DFT results

hafnium niobium selenide HfNbSe4, sheet, fixed HfVSe4 cell by DFT (PBEsol) => density of states within about 0.2 eV of the Fermi level 0.413 states/eV per atom
ZrHfSiGeTe8, sheet, uniaxial ε = -1% along the shortest lattice translation by DFT (r2SCAN) (remark: doubtful) => ionization energy 4.90 eV
orthorhombic indium gold aluminum phosphide InAuAl2P4 (#25) by DFT (PBEsol) => bulk modulus 82 GPa
orthorhombic Ag2CuPb intermetallic (#31) by PBE+D3 => density of states within about 0.2 eV of the Fermi level 0.283 states/eV per atom